Computed values

| crystal | space group | case | functional | result |
|---|---|---|---|---|
| ordered NbAs₀.₂₅P₀.₇₅ | C2, #5 | +1.5% shear strain between [001] and [010] | r²SCAN | energy difference ΔE with respect to the unstrained lattice 1.183 meV atom⁻¹; shear stress σ_s 1.579 GPa |
| AlGa₂BAs₄ | P3m1, #156 | -3% uniaxial strain along [1-100] | PBE | energy difference ΔE with respect to the unstrained lattice 6.687 meV atom⁻¹; uniaxial tensile stress (negative in compression) -3.426 GPa |